DFT results

| Compound | Case | Theory | Remark | Longitudinal surface stress along the 5.04 Å edge of the surface cell (negative if compressive) [N/m] | Tension-positive surface stress at right angles to the cell's 5.04 Å side [N/m] | Magnitude of the surface stress fxy (x along the 5.04 Å cell edge) [N/m] |
|---|---|---|---|---|---|---|
| slab model of the orthorhombic Pca21 HfO₂ (010) surface (free-standing, 3 cation layers) | polar axis c, bare | r2SCAN+rVV10 | not checked against measurements; it may have no barrier to the lower form; only metastable | -0.78 | -0.94 | 0.44 |